Calculated properties

SevenNet-0 (machine-learned potential) gives Sc3InN4 [Cmmm] (+2% axial strain along [001] at fixed cross-section) an E_strain of 4.818 meV atom⁻¹ and a σ_uniaxial (tensile > 0) of 6.466 GPa.